First-principles data

LAK on r2SCAN geometries predicts that a Ga atom (neighbours O at 1.84, 1.86 and 1.87 Å; H at 1.57 Å; nearest metal Zn at 3.14 Å; 1.57 Å from the defect) at an O vacancy holding one H (charge -1; as H on metal; the missing O was bonded to 2 In, 1 Ga and 1 Zn; nearest metals Zn at 2.1 Å, Ga at 2.2 Å, In at 2.6 Å, Ga at 3.2 Å and In at 3.2 Å) in amorphous InGaZnO4 with a low mass density of 4.75 g cm⁻³ (remark: such values missed their lab check; a learned potential made the glass; it may ionize in a larger cell; metals trap two of the electrons, and in HSE06 such forms are almost never as stable as charge +1; includes a lasting rearrangement of the glass) has a nuclear quadrupole coupling constant C_Q of ⁷¹Ga of -15.4 MHz and an asymmetry parameter of the nuclear quadrupole interaction of 0.63.